- Ni in Fm-3m, No. 225, P–vacancy complex, 1 bar P2 atmosphere, ferromagnetic host with equilibrium vacancy content, ignoring any compound formation: PBEsol on rescaled RPBE geometries (remark: not checked against measurements; beyond the dilute limit, so only a formal value) log10 of the equilibrium concentration of dissolved P in atoms per host atom at 100 °C 29.8, log10 of the equilibrium concentration of dissolved P in atoms per host atom at 400 °C 14.8, log10 of the equilibrium concentration of dissolved P in atoms per host atom at 800 °C 7.9